When the aqueous conversion of [Sn(C2H6O7P2)(OH)(H2O)]⁻ (seesaw, singlet, ligand bound by 2 phosphoryl O, protonated at alcohol O and phosphoryl O ×2) to [Sn(C2H6O7P2)(OH)]⁻ (trigonal pyramidal, singlet, ligand bound by 2 phosphoryl O, protonated at alcohol O and phosphoryl O ×2) (balanced by liquid water; ligand, in any protonation state: 1-hydroxyethane-1,1-diphosphonate) is calculated with ωB97M-V/SMD//B3LYP-D4 with 12 explicit outer waters and a learned potential's vibrations (remark: not checked against measurements; unsure by about 10 kJ/mol), the ΔG° at 25 °C is 5.0 kJ/mol. When a free-standing (111) film of 5 cation layers cut from polar orthorhombic (Pca21) Hf0.5Zr0.5O2 (polar axis c, Hf and Zr in alternate planes, with 1 × (O added as a peroxide) on each face per 45 Å² cell) is calculated with r2SCAN+rVV10 (remark: not checked against measurements; it may have no barrier to the lower form; only metastable), the vacuum level on the side the polarization points toward minus that on the opposite side is -1.89 eV and the ionisation energy minus that of the adsorbate-free film (taken from the bulk valence band edge, mean of both sides) is 0.14 eV. We ran HSE06-D3(BJ)//r2SCAN+rVV10 on the reaction SiH2Cl* → SiH2* + Cl* (decomposition of an adsorbed fragment; the group's Cl moves to a surface Ge atom that is three or more bonds from its site, and its Si atom bonds to a surface Ge atom that is two bonds from its site) at the two atoms of one dimer (Ge-SiH2Cl and Ge-Cl) on otherwise clean Ge(001)-2×1 with its in-plane lattice constant strained by −1.5% (2.48 nm² slab cell) (remark: not checked against measurements; a state with two lone dangling bonds may have a lower, spin-polarized form; the reference surface relaxed to a lower form) and found that its energy of reaction is 0.49 eV. When the boron–magnesium complex (BSi–MgSi) in 4H-silicon carbide (P63mc) (4H polytype, charge -2, spin 1/2, on the quasi-cubic site of Si and the quasi-cubic site of Si, about C1 symmetry, nucleus: B with 4 C at 1.67 to 1.78 Å, part of the defect, 1.67 Å from the atom with the most spin) is calculated with DFT-HSE06 (remark: in a test radical the isotropic part was over 25% off the all-electron value), the a_iso(¹¹B) is -21.0 MHz and the ¹¹B anisotropic hyperfine constant b (A∥ = a + 2b) is 1.33 MHz. When the gas-phase dissociative ionization e⁻ + Ta(NEt)I3 → Ta(NEt)I2 + I⁺ + 2 e⁻ is calculated with CCSD(T)//ωB97X-D3(BJ) (remark: not checked against measurements; includes a large, rough spin-orbit shift), the thermodynamic threshold energy at 0 K is 13.68 eV. When the band of the O-H stretch of hydrogen-bonded OH bonded to Si (the higher in wavenumber of 2 such; one mode per cell) at the reacting site after the step O-H* + RuCpEt(CO)2 → O-Ru(C5H5)(CO)2* + C2H6 on SiO2(101) (α-cristobalite, 4.9 single silanols/nm²) (lateral cell size 1.6 nm²) is calculated with r2SCAN+rVV10 (remark: such values missed their lab check in r2SCAN+rVV10; the product may have lower forms), the harmonic frequency is 3625 1/cm and the ω_harm (D in place of H) is 2641 1/cm. We ran DFT-r2SCAN on an additional bismuth atom in the amorphous Ru37Ta37N26 matrix (optimized from starting points in the largest free-volume pockets, avg. over sites) (remark: this method missed its lab check; a learned potential made the glass; single hops understate the barrier to diffusion) and found that its lowest hopping barrier (single jump) is 3.50 eV and its solution energy at the transition state of the lowest-barrier hop (bulk Bi reference) is 6.30 eV. When the surface reaction CH2N_ads → HCN_ads + H_ads on RuAl(110), Al/Ru termination is calculated with harmonic transition-state theory on r2SCAN+rVV10//rev-vdW-DF2 (remark: the same calculation in rev-vdW-DF2 missed its lab check on barriers; the slab's lower magnetic state isn't used), the log10 k_fwd (s⁻¹) at 200 °C is 7.1, the log10 k_fwd (s⁻¹) at 300 °C is 8.2, the log10 k_fwd (s⁻¹) at 400 °C is 8.9 and the 300 °C reverse rate constant per site at unit coverages, log10(k/s⁻¹) is 2.7. When an iron dopant on a lead site (FePb) in orthorhombic perovskite lead zirconate (Pbam) (site 4g, CN = 4 (O), d_avg = 2.50 Å) is calculated with DFT-HSE06, the nearest-neighbour Fe–O distance, charge state +3 is 1.79 Å, the Fe displacement from the ideal lattice site, charge state +3 is 1.94 Å, the nearest-neighbour Fe–O distance, charge state +2 is 1.77 Å, the Fe displacement from the ideal lattice site, charge state +2 is 1.55 Å, the nearest-neighbour Fe–O distance, charge state +1 is 1.81 Å and the Fe displacement from the ideal lattice site, charge state +1 is 1.33 Å. When a Zn atom (bonded to 4 O; 3.22 Å from the defect) at an O vacancy with one H 3.1 Å away (charge -1; as H on metal; the missing O was bonded to 1 In, 1 Ga and 2 Zn; the metals nearest to the vacant site are In at 1.7 Å, In at 2.1 Å, Zn at 2.2 Å, Ga at 2.7 Å and Zn at 3.2 Å) in amorphous InGaZnO_x (In/Ga/Zn molar ratio 1/1/2) is calculated with DFT-r2SCAN (remark: such values missed their lab check; a learned potential made the glass; metals trap two of the electrons, and in HSE06 such forms are almost never as stable as charge +1; includes a lasting rearrangement of the glass), the C_Q (e²qQ/h) of ⁶⁷Zn is 13.8 MHz and the η (EFG) is 0.28. We ran r2SCAN ΔSCF on r2SCAN+rVV10 geometries on an O atom (in C9H21O3Ti; bonded to C and Ti, and to Al of the surface; one of 2 alike) of the adsorbed product of the step O-H* + Ti(OiPr)4 → O-Ti(OiPr)3* + iPrOH on chlorinated α-Al2O3(0001), with 5.1 terminal Cl and 5.1 bridging OH per nm² (coverage 0.73 per nm²) (remark: its lab check passed, but had no case like this; the product may have lower forms) and found that its binding energy Eb of the oxygen 1s level with respect to the vacuum level of the surface without adsorbates (calibrated to one measured line) is 538.75 eV, its O 1s CLS relative to the substrate component is 0.62 eV, its O 1s CLS in the initial-state approximation, relative to the substrate peak is 1.14 eV and its core-hole screening contribution to the O 1s BE shift relative to the substrate signal is -0.52 eV. We ran ωB97M-V//ωB97X-D3(BJ) on the gas-phase protolysis Mo(CH2CHCH2)Cp(CO)2 + HBr → MoCpBr(CO)2 + CH3CHCH2 and found that its Eckart transmission coefficient for the highest-energy transition state at 100 °C is 1.9, its Eckart transmission coefficient for the highest-energy transition state at 200 °C is 1.5, its Eckart transmission coefficient for the highest-energy transition state at 300 °C is 1.3 and its Eckart transmission coefficient for the highest-energy transition state at 400 °C is 1.2.